ωB97M-V with measured sublimation enthalpies and rev-vdW-DF2's formation energy of the solid run on reaction NiCp(NO)(g) + 4 SiH3Cl(g) → NiSi2(s) + 2 SiCl2(g) + 2 C2H2(g) + CO(g) + 5 H2(g) + NH3(g) (remark: this method missed its lab check) finished: reaction enthalpy at 298 K = 1.75 eV
r2SCAN+rVV10 run on otherwise H-covered 4H-SiC(0001) with bilayer steps, reaction C2H2(g) → C2H2* (addition to dangling bonds; one C atom bonds to each site) at an atom of a step's edge and the lower terrace's nearest (bare C and bare Si), 2.62 nm² cell finished: interatomic distance of the newly created C-C bond in the reaction product = 1.51 Å, d(C-Si) of the new bond, product = 1.88 Å
rev-vdW-DF2 run on AlF* on Al-terminated Al3Ta(110) (remark: this method missed its lab check) finished: adsorption energy E_ads (negative = bound) = -1.27 eV, formation energy (reference species: Al(s), HF(g), H2(g)) = -1.22 eV
rev-vdW-DF2 run on vacancy on an inner site of N in free-standing monolayer WSi2N4 (remark: such values missed their lab check) finished: (-1/-2) CTL above the VBM = 2.41 eV, (-1/-2) CTL below the CBM = -0.33 eV, ε(-1/-2) vs. vacuum = -2.93 eV
RPBE on rescaled rev-vdW-DF2 geometries run on one Ni atom filling a single Ir vacancy 4.4 Å beneath the Al/Ir-terminated (110) facet of IrAl (remark: the same calculation in rev-vdW-DF2 missed its lab check on pure metals) finished: energy of substituting an atom from ferromagnetic solid nickel for iridium, with the removed atom going to solid iridium = 0.73 eV
r2SCAN+rVV10 run on Si2Cl6 adsorbed on bare monoclinic ZrO2(-111), coverage 0.75 per nm², reacted: split into Si2Cl4 (on O and Zr) and 2 × Cl (on Zr), 2 Si-Cl bonds opened (remark: not checked against measurements; other products may be lower) finished: ΔE_ads, reactive, from the gas phase (exothermic < 0) = -4.25 eV
harmonic transition-state theory on rev-vdW-DF2 run on reaction hfac* → CHC(CF3)O* + CF3CO* on Ru(0001), hfac: hexafluoroacetylacetonate (remark: this method missed its lab check on barriers) finished: log10 k_fwd (s⁻¹) at 200 °C = 6.6, log10 k_fwd (s⁻¹) at 300 °C = 7.8, log10 k_fwd (s⁻¹) at 400 °C = 8.7, common logarithm of the rate constant of the back reaction in s⁻¹ per site, at 300 °C and unit coverages = 6.4
ωB97M-V//PBE0-D3(BJ) run on gas-phase reaction CH3CH2NHCH3 → CH3NHCH2 + CH3 finished: ΔH_rxn at 298 K = 341.2 kJ/mol
r2SCAN on r2SCAN+rVV10 geometries run on gaseous tris(isopropylcyclopentadienyl)lanthanum (La(iPrCp)3), C atom (bonded to H and 3 C; one of 3 alike), molecule in vacuo finished: Bader charge on C in the ground state = 0.10 e, net Bader charge of the core-ionized carbon atom, core-hole charge included = -1.04 e, initial-state ΔBE(C 1s) range across like atoms (max − min) = 0.19 eV
r2SCAN+rVV10 run on Au_3/α-Al2O3(0001) (clean surface), lowest-energy flat-lying configuration (remark: the flat form isn't level) finished: shortest Au-Au distance in the cluster = 2.56 Å, closest contact with a surface O atom = 2.24 Å, cluster net charge from Bader analysis = -0.31 e, Σm_Hirshfeld over the cluster atoms (spin only) = 0.7 μ_B, cluster–support adhesion energy, E_adh (gas-phase cluster fixed in the adsorbed geometry as reference, positive for binding) = 3.24 eV
PBEsol run on copper [Fm-3m], ledge along [010] on the (100)-oriented surface, stepped (501) face without reconstruction, monolayer steps, 8.9 Å terrace width, 6-coordinate Cu atom counting bonds up to 3.03 Å finished: outward displacement from the bulk position normal to the vicinal surface = -0.13 Å, average bond length change relative to bulk = -2.7 %, εd − EF (occupied states only) = -2.30 eV
PBE0-D3(BJ) run on gas-phase reaction AlMe2(OiPr) → AlHMe2 + Me2CO (remark: not checked against measurements; the saddle lies below the separated products) finished: HTS − H_reactants at 298 K, single step = 130.2 kJ/mol, ΔS‡ (298 K, 1 bar), one step = -11 J/(mol K)
B2GP-PLYP-D3(BJ)//ωB97X-D3(BJ) run on gas-phase ion-pair formation e⁻ + GeCl2(OtBu) → GeCl2⁻ + OtBu⁺ (rearranged) + e⁻ (remark: not checked against measurements) finished: thermochemical threshold at 0 K = 6.28 eV
PBEsol run on rutile TiO2 with 1 Ti replaced by Si in a supercell of 8 formula units, P1 phase, epitaxially strained in the (101) plane to match MoO2, axes of the ideal rutile parent cell (remark: not checked against measurements; undoped rutile TiO2 comes out much too soft; includes local shifts around the defects) finished: avg. Ti polar shift ∥ a = 0.022 Å, mean polar off-centring of titanium along the b axis = 0.009 Å, average polar displacement of Ti along c = 0.005 Å
r2SCAN+rVV10 run on bare Si(001)-2×1 surface, reaction SiH2Cl2(g) → SiHCl2* + H* (dissociative adsorption) at the two atoms of one dimer (bare Si and bare Si), 2.36 nm² slab cell finished: change in activation energy on including ZPE, with the adsorbed state as the initial state = -0.01 eV, ZPE(TS) − ZPE(separated reactants) = -0.01 eV, ZPE contribution to the adsorption energy of the precursor state before reaction = 0.00 eV, zero-point correction to ΔE_rxn, from the separated reactants to the product = 0.02 eV
HISS run on O-vacancy defect near the interface of an amorphous HfO2 film on amorphous InGaZnO4, within a-HfO2, 1.8 Å beyond interface 1, first shell of 3 Hf (remark: one site in one model; shallow levels aren't counted; a lower structure may be missing) finished: stable charge state q for any EF in the a-InGaZnO4 gap = 2 e